Compound; System; Method; Remark; IR band intensity per simulation cell (electric field along the surface normal) [km/mol]
HfO₂(1̄11) (monoclinic, hydroxylated, terminal OH 2.3/nm², bridging OH 2.3/nm²); "band of the antisymmetric Hf-O stretch of OH bonded to two Hf (mixed with the Hf-F stretch of F bonded to Hf and W; one mode per cell) at the reacting site after the step O-H* + WF6 → O-WF5* + HF, cell covering 1.3 square nanometres"; r2SCAN+rVV10; "not checked against measurements; other bonds also changed, which the equation doesn't show; the product may have lower forms; less sure, as it couples to atoms that were held"; 3.1